First-principles data

Formula & Symmetry & Case & Functional & Remark & Defect formation energy [eV] \\
\hline
NiSiP$_2$ & P$\bar{4}$m2 & neutral Si$_\text{P}$ center, 32-atom supercell, referenced to the pure elements & DFT-LDA & doubtful: it includes the strain energy of another functional's geometry & 1.00 \\
ScAgTe$_2$ & P2/m & neutral Ag$_\text{Te}$ center (site 2 of 2), 32-atom supercell, referenced to the pure elements & DFT-LDA & doubtful: it includes the strain energy of another functional's geometry & 2.29 \\
Hg$_3$ZnS$_4$ & P$\bar{4}$3m & neutral Va$_\text{Hg}$ center, 32-atom supercell, referenced to the pure elements & PET-MAD-S 1.6 (machine-learned potential) & - & 2.21 \\
Zn$_8$S$_3$Se$_3$Te$_2$ & P3m1 & neutral Va$_\text{Zn}$ center (site 4 of 8), 48-atom supercell, referenced to the pure elements & DFT (PBEsol) & - & 2.77 \\
Mg$_3$PtPd$_2$Zn$_3$ & P$\bar{6}$2m & neutral Va$_\text{Mg}$ center, 27-atom supercell, referenced to the pure elements & rMS-RPBEl & doubtful: it includes the strain energy of another functional's geometry & 1.31 \\
LaMn7O12 & Im-3 & neutral O vacancy, 40-atom cell, from the pure elements & DFT (PBEsol) & - & 4.11 \\
Ni6BSn2 & Fm-3m & neutral B-on-Ni antisite, 36-atom cell, from the pure elements & r2SCAN meta-GGA & - & 1.24 \\
HfAgZn14 & Amm2 & neutral Zn vacancy (next to 14 Zn), 32-atom cell, from the pure elements & DFT-LDA & doubtful: it includes the strain energy of another functional's geometry & 0.38 \\
GaAlSe$_3$ & R3c & neutral Va$_\text{Ga}$ center, 30-atom supercell, referenced to the pure elements & DFT (PBEsol) & doubtful & 3.36 \\
calcium molybdate & I4$_1$/amd & neutral Va$_\text{Mo}$ center, 48-atom supercell, referenced to the pure elements & r²SCAN+rVV10 & - & 16.45 \\
AlScCl$_{6}$ & #146 & neutral Cl on the Al site, 32-atom cell, from the pure elements & MACE-MPA-0+D3(BJ) (machine-learned potential) & - & 7.51 \\
TiNb$_2$Sb & P4$_2$/mmc & neutral Va$_\text{Nb}$ center, 32-atom supercell, referenced to the pure elements & r²SCAN+SOC & doubtful: it includes the strain energy of another functional's geometry & 1.74 \\
Cs2PtCl4 & P4/mmm & neutral Cl vacancy, 28-atom cell, from the pure elements & MS-B86bl & doubtful: it includes the strain energy of another functional's geometry & 2.67 \\
zirconium monochloride & - & neutral Cl$_\text{Zr}$ center in a sheet, supercell size: 36 atoms, chemical potential limit: Zr-rich & SevenNet-l3i5 (machine-learned potential) & - & 1.71 \\
La$_2$AgBi & P4/mmm & neutral Va$_\text{Bi}$ center, 32-atom supercell, referenced to the pure elements & HSE06 hybrid DFT & doubtful: it includes the strain energy of another functional's geometry & 2.91 \\
Nb$_4$AlC$_2$As & P$\bar{6}$m2 & neutral Al$_\text{As}$ center, 32-atom supercell, referenced to the pure elements & vdW-DF3-opt1 & doubtful: it includes the strain energy of another functional's geometry & 1.20 \\
In$_9$GaSn$_2$ & P4/mmm & neutral Ga$_\text{i}$ center, 24-atom supercell, referenced to the pure elements & vdW-DF-cx & doubtful: it includes the strain energy of another functional's geometry & 0.65 \\
Mg$_3$Zn$_8$Ga & Cm & neutral Va$_\text{Zn}$ center (site 2 of 4), 36-atom supercell, referenced to the pure elements & r2SCAN meta-GGA & - & 0.40 \\
Y3Sc2 & R-3m & neutral Sc vacancy, 35-atom cell, Y-rich & MACE-MPA-0 (machine-learned potential) & - & 1.68 \\
Ca$_2$AsH & Cmcm & neutral Va$_\text{Ca}$ center (8-fold site), 32-atom supercell, referenced to the pure elements & optB88-vdW & doubtful: it includes the strain energy of another functional's geometry & 4.16 \\
CsRbC$_2$ & Pnma & neutral Va$_\text{Cs}$ center, 32-atom supercell, referenced to the pure elements & DFT-LDA & doubtful: it includes the strain energy of another functional's geometry & 3.28 \\
In$_3$Ga$_4$AlAs$_8$ & Cm & neutral Va$_\text{In}$ center (site 2 of 3), 32-atom supercell, referenced to the pure elements & vdW-DF2 & doubtful: it includes the strain energy of another functional's geometry & 1.39 \\
Sn4SiGe5 & Cm & neutral Ge vacancy (site 4 of 5), 30-atom cell, from the pure elements & SevenNet-0 (machine-learned potential) & - & 0.52 \\
In$_2$Ga$_3$P$_3$As$_2$ & R3m & neutral Va$_\text{Ga}$ center (site 1 of 3), 40-atom supercell, referenced to the pure elements & r2SCAN meta-GGA & doubtful & 3.37 \\